DFT results

We ran GGA-PBEsol on monoclinic ordered NiGe0.5Si0.5 (P21) (-2.4% biaxial strain in the (001) plane) and found that its longest Si bond length in the first coordination shell is 2.982 Å and its out-of-plane strain ε⊥ for the (001) orientation is 4.147 %.
When TaTi2VSi4 (Pmmm) is calculated with GGA-PBE, the longest Si bond length in the first coordination shell is 2.936 Å.
When PtPdSi2 (P21/m) (-3% biaxial strain in the (001) plane) is calculated with GGA-PBEsol, the longest Si bond length in the first coordination shell is 2.725 Å and the out-of-plane strain ε⊥ for the (001) orientation is 3.149 %.
We ran GGA-PBE on orthorhombic ordered Sn0.5Ge0.25Si0.25 (Pmm2) (-1.5% uniaxial strain along [100]) and found that its longest Si bond length in the first coordination shell is 2.632 Å and its mean transverse normal strain is 0.355 %.
When orthorhombic GeSi2N4 (Imma) (+1.6% biaxial strain in the (001) plane) is calculated with GGA-PBE, the longest Si bond length in the first coordination shell is 1.954 Å and the out-of-plane strain ε⊥ for the (001) orientation is -1.152 %.
When orthorhombic Ni2Hf3Si3 (Cmcm) (+2% biaxial strain in the (001) plane) is calculated with GGA-PBE, the longest Si bond length in the first coordination shell is 3.001 Å and the out-of-plane strain ε⊥ for the (001) orientation is -1.291 %.
When TiCoSi (Pnma) (-3% uniaxial strain along [010]) is calculated with GGA-PBE, the longest Si bond length in the first coordination shell is 2.633 Å and the mean transverse normal strain is 1.042 %.
When monoclinic GeSiCSn (Cm) (+3% biaxial strain in the (001) plane) is calculated with GGA-PBE, the longest Si bond length in the first coordination shell is 2.083 Å and the out-of-plane strain ε⊥ for the (001) orientation is -1.962 %.
When monoclinic ordered Ge0.4Si0.6 (C2/m) (-1.2% biaxial strain in the (001) plane) is calculated with GGA-PBEsol, the longest Si bond length in the first coordination shell is 2.401 Å and the out-of-plane strain ε⊥ for the (001) orientation is 0.871 %.
We ran GGA-PBEsol on FeB-type hafnium monosilicide (+1.2% biaxial strain in the (100) plane) and found that its longest Si bond length in the first coordination shell is 2.868 Å and its out-of-plane strain ε⊥ for the (100) orientation is -0.979 %.
We ran r²SCAN on orthorhombic Si7C (Amm2) (-3.6% biaxial strain in the (001) plane) and found that its longest Si bond length in the first coordination shell is 2.359 Å and its out-of-plane strain ε⊥ for the (001) orientation is 2.573 %.
We ran GGA-PBEsol on monoclinic In2GeSiO7 (Cm) (+1% biaxial strain in the (001) plane) and found that its longest Si bond length in the first coordination shell is 1.654 Å and its out-of-plane strain ε⊥ for the (001) orientation is -1.025 %.
When GeSi3O8 (C2/m) (+1.5% biaxial strain in the (100) plane) is calculated with GGA-PBE, the longest Si bond length in the first coordination shell is 1.873 Å and the out-of-plane strain ε⊥ for the (100) orientation is -1.335 %.
We ran GGA-PBE on monoclinic ordered Si0.5Ge0.5 (P21/m) (-1.2% biaxial strain in the (001) plane) and found that its longest Si bond length in the first coordination shell is 2.430 Å and its out-of-plane strain ε⊥ for the (001) orientation is 0.575 %.
We ran GGA-PBEsol on PdNi3Ge2Si2 (Pm) (-1.5% biaxial strain in the (001) plane) and found that its longest Si bond length in the first coordination shell is 2.691 Å and its out-of-plane strain ε⊥ for the (001) orientation is 1.549 %.
When orthorhombic ordered TiSi0.5Ge0.5 (Pmmm) (-1% biaxial strain in the (001) plane) is calculated with GGA-PBEsol, the longest Si bond length in the first coordination shell is 2.890 Å and the out-of-plane strain ε⊥ for the (001) orientation is 1.401 %.
When orthorhombic TiSi2O6 (C222) (at 2 GPa) is calculated with GGA-PBEsol, the longest Si bond length in the first coordination shell is 1.622 Å and the dilatation ΔV/V is -1.787 %.
When CoNi7Ge4Si4 (Pm) (+2% biaxial strain in the (010) plane) is calculated with r²SCAN, the longest Si bond length in the first coordination shell is 2.716 Å and the out-of-plane strain ε⊥ for the (010) orientation is -3.238 %.
We ran DFT-LDA on sinoite (disilicon dinitride oxide) (+2.4% uniaxial strain along [100]) and found that its longest Si bond length in the first coordination shell is 1.730 Å and its mean transverse normal strain is -0.565 %.
When SnGe2SiO8 (Imm2) (+3% biaxial strain in the (100) plane) is calculated with GGA-PBEsol, the longest Si bond length in the first coordination shell is 1.904 Å and the out-of-plane strain ε⊥ for the (100) orientation is -1.228 %.
When orthorhombic NiCoSi2 (Pmc21) (+1.5% biaxial strain in the (010) plane) is calculated with GGA-PBE, the longest Si bond length in the first coordination shell is 2.654 Å and the out-of-plane strain ε⊥ for the (010) orientation is -1.285 %.
When orthorhombic Sn3SiGe2 (Imm2) (+1% biaxial strain in the (001) plane) is calculated with GGA-PBEsol, the longest Si bond length in the first coordination shell is 2.612 Å and the out-of-plane strain ε⊥ for the (001) orientation is -0.957 %.
When Co2Ni2GeSi3 (Pm) (-2% uniaxial strain along [001]) is calculated with GGA-PBEsol, the longest Si bond length in the first coordination shell is 2.683 Å and the mean transverse normal strain is 0.780 %.
When orthorhombic ordered NiSi0.25Ge0.75 (Pmn21) (-3% uniaxial strain along [001]) is calculated with r²SCAN, the longest Si bond length in the first coordination shell is 2.403 Å and the mean transverse normal strain is 0.943 %.
When GeSi2O6 (C222) (+1.6% biaxial strain in the (010) plane) is calculated with GGA-PBEsol, the longest Si bond length in the first coordination shell is 1.633 Å and the out-of-plane strain ε⊥ for the (010) orientation is -2.067 %.
We ran GGA-PBEsol on orthorhombic Ge3Si2C (Imm2) (at 15 GPa) and found that its longest Si bond length in the first coordination shell is 2.248 Å and its dilatation ΔV/V is -11.08 %.
We ran r²SCAN on orthorhombic W3GeSi5 (Fmm2) and found that its longest Si bond length in the first coordination shell is 2.668 Å.
When orthorhombic titanium monosilicide (TiSi) (Cmmm) (-1% uniaxial strain along [010]) is calculated with GGA-PBE, the longest Si bond length in the first coordination shell is 2.829 Å and the mean transverse normal strain is 0.286 %.
When Ge4Si5C5 (Cm) (-3.6% uniaxial strain along [100]) is calculated with r²SCAN, the longest Si bond length in the first coordination shell is 2.311 Å and the mean transverse normal strain is 0.968 %.
We ran GGA-PBE on orthorhombic NiCoGeSi (Pmn21) and found that its longest Si bond length in the first coordination shell is 2.732 Å.
We ran GGA-PBEsol on orthorhombic TiGeSi (Fdd2) (+1% uniaxial strain along [010]) and found that its longest Si bond length in the first coordination shell is 2.811 Å and its mean transverse normal strain is -0.159 %.
When monoclinic NiCo3SiGe (Pm) (+4.5% biaxial strain in the (010) plane) is calculated with GGA-PBE, the longest Si bond length in the first coordination shell is 2.905 Å and the out-of-plane strain ε⊥ for the (010) orientation is -4.038 %.